First-principles data

Crystal  Method  Hole barrier from the first layer into the second [eV]  Theoretical first layer's gap [eV]  Theoretical second layer's gap [eV]
BaTiO₃/CaSnO₃ heterojunction (substrate: CaSnO₃(001))  a dielectric-dependent hybrid+SOC  1.075  3.199  4.986
BiAl0.5Sc0.5O3/AgNbO3 on Ba0.5Pb0.5TiO3(001)  a dielectric-dependent hybrid+SOC  -0.272  3.551  2.268